Calculated properties

In₂O₃ (Ia-3) doped with bromine to 9.5×10²⁰ cm⁻³ (2.08% of the oxygen sites), regularly spaced neutral dopants, constrained to the pristine r2SCAN cell, no SO coupling / HSE06 on r2SCAN geometries (remark: not checked against measurements) / doping-induced shift of the lowest VBM-derived level: -0.106 eV / SW of the lowest VBM sublevel: 10 % / doping-induced shift of the second-lowest VBM-derived level: -0.024 eV / spectral weight of the second-lowest sublevel of the split valence band edge: 74 % / doping-induced energy shift of the 3rd-lowest sublevel of the split valence band edge: 0.098 eV / spectral weight of level 3 (third-lowest in energy) of the split valence band edge: 8 %
c-SrTiO₃:Ta (Pm-3m) with Ta_Ti on 6.25% of Ti sites, 1.0×10²¹ cm⁻³, regularly spaced neutral dopants, constrained to the pristine r2SCAN cell, no SO coupling / LAK on r2SCAN geometries (remark: not checked against measurements; forms that distort the whole host were lower) / doping-induced shift of the lowest VBM-derived level: -0.181 eV / SW of the lowest VBM sublevel: 12 % / doping-induced shift of the second-lowest VBM-derived level: -0.061 eV / spectral weight of the second-lowest sublevel of the split valence band edge: 88 %